First-principles data

reaction intermediate of TiH3I + BH3 → TiH4 + BH2I (ligand exchange, gas phase), singlet, with both the reactant and the product bonds
functional: ωB97X-D3(BJ)
distance between the Ti and I atoms whose bond is broken in the reaction: 2.74 Å
Ti-I Mayer bond order (bond broken by the reaction): 0.60
distance between the B and H atoms whose bond is broken in the reaction: 1.25 Å
B-H Mayer bond order (bond broken by the reaction): 0.73
Ti-H bond distance (bond that forms during the reaction): 1.98 Å
Mayer bond order of the Ti–H bond formed in the reaction: 0.25

ligand redistribution TiH3I(g) + SiH4(g) → TiH4(g) + SiH3I(g)
functional: ωB97X-D3(BJ)
length of the reacting Ti–I bond in the first reactant: 2.51 Å
Mayer bond order of the reacting Ti-I bond in the first reactant: 1.20
Hirshfeld atomic charge on titanium in reactant 1: 0.46 e
bond distance d(Si–H) (reactant 2, reacting bond): 1.48 Å
Mayer bond order (MBO) of the reactive Si–H bond in the second reactant: 0.96
Hirshfeld charge on Si in the second reactant: 0.29 e